Computed values

SiH2Cl2_ad on the NiSi(111) facet terminated by both Ni and Si and already bearing Cl adatoms at an areal density of 6.9 nm⁻², periodic surface cell of 1.16 square nanometres / rev-vdW-DF2 / Cl-Si bond length within the adsorbate 2.06 Å / longest Si-H bond length within the adsorbate 1.49 Å